Calculated properties

LaMg$_4$Co in Pmma | r2SCAN | shear modulus 25.7 GPa | Young's modulus (Y) 64.3 GPa | negative ratio of transverse to axial strain 0.25 | volumetric mass density 3.60 g/cm^3 | K 42.4 GPa | universal elastic anisotropy index 1.4